DFT results

We ran r²SCAN+rVV10 on La2PI2 (#164) and found that its bulk modulus is 28 GPa.
When YAu3Zn2 (#194) is calculated with r2SCAN meta-GGA, the bulk modulus is 111 GPa.
We ran r²SCAN+rVV10 on CaMgNi3B (#191) and found that its bulk modulus is 106 GPa.
When Nb5N6 (#193) is calculated with GGA-PBEsol, the bulk modulus is 294 GPa.
When CdInSbTe (#160) is calculated with r²SCAN+rVV10, the bulk modulus is 44 GPa.
We ran r2SCAN meta-GGA on Ba24RhMo7O48 (#2) and found that its bulk modulus is 94 GPa.
When LiSi3P3 (#55) is calculated with r2SCAN meta-GGA, the bulk modulus is 27 GPa.
When Cs4ZrTe4 (#15) is calculated with r²SCAN+rVV10, the bulk modulus is 13 GPa.